{"compound": "MgCd4SSe4", "space_group": "R3m, no. 160", "method": "r2SCAN meta-GGA", "remark": "without LO-TO splitting", "top optical phonon [cm-1]": 308}
{"compound": "O1-NiO2", "system": "shear strain of +1.5% between the [11-20] and [0001] directions", "method": "HSE06+D3", "remark": "without LO-TO splitting", "top optical phonon [cm-1]": 710}